Computed values

Crystal	Space group	Method	Remark	K0 [GPa]
Ta-Nb-Cu-Al compound TaNbCu3Al3	P4mm, tetragonal	PET-OMAD-S (machine-learned potential)	-	137
strontium iron gold oxide Sr2FeAuO6	R-3, rhombohedral	r2SCAN meta-GGA	not the ground state; doubtful	160
Eu-Mg-Au compound EuMg2Au	Cmcm, orthorhombic	MACE-MPA-0 (machine-learned potential)	-	41
BaIn2Se3Te	C2, monoclinic	GGA-PBEsol	-	27
Mn-Co-Tl compound Mn2Co3Tl	Cmmm, orthorhombic	GGA-PBEsol	-	183
Ca4GeO8Si	F222, orthorhombic	HISS	-	107
nickel gallium germanide Ni4GaGe3	Im-3m, cubic	PET-OMat-S (machine-learned potential)	-	130
Mo-Mn-Pt compound MoMn2Pt	P4/mmm, tetragonal	PET-OMat-S (machine-learned potential)	-	110
BiLa4O4Sb	Cmmm, orthorhombic	GGA-PBEsol	-	67
GeMgN2	R3m, rhombohedral	AM05	-	126
La-Pd-Zn compound LaPd4Zn	Cmmm, orthorhombic	HISS	-	122
Al3BInSb5	R3m, rhombohedral	PET-OMat-S (machine-learned potential)	-	50